Computed values

Calculations on ordered Rb1.5K0.5CeSe3 (C2/m) with r²SCAN+rVV10 yield an energy above the ground-state hull of 22 meV atom⁻¹, a cohesive energy of 4.06 eV atom⁻¹ and a ρ_calc of 4.41 g/cc.

With r2SCAN, we obtain for CuY2Zn3 (Pmm2) a V_zz at the Cu nucleus of 7.17 ×10²¹ V/m², a (V_xx − V_yy)/V_zz at the Cu site of 0.16, an absolute value of the nuclear quadrupole coupling constant of copper of 38.1 MHz and a highest ν_NQR(Cu) of 19.1 MHz.